Computed values

compound	case	theory	remark	result
bare (0001) face of beta-Si3N4	N atom (bonded to 2 C and Hf) of intact adsorbed Hf(NEtMe)4, adsorbed at a surface density of 0.67 × 10¹⁴ per cm²	r2SCAN+rVV10	the surface is metastable, as it has a lower form; partly dissociated, with a bond stretched by over 18%	shortest N–C bond 1.45 angstrom; longest N–C bond length 1.46 angstrom; bonded N–Hf distance 2.12 angstrom; height above the topmost non-hydrogen atom of the adsorbate-free surface 3.2 angstrom
0.5 ML O(3-fold hollow)/Mo(110)-(2×1)	N atom (in C3H8N; bonded to 2 C, and to 2 Mo of the surface) of reacted Zr(NEtMe)4 (split into C9H24N3Zr (on Mo and O) and C3H8N (on Mo)), adsorbed at a surface density of 0.55 × 10¹⁴ per cm²	r2SCAN+rVV10	other products may be lower	shortest N–C bond 1.46 angstrom; longest N–C bond length 1.48 angstrom; d_min(N_ads–Mo_surf) 2.12 angstrom; longest N–Mo(surf) bond length 2.24 angstrom; height above the topmost non-hydrogen atom of the adsorbate-free surface 0.7 angstrom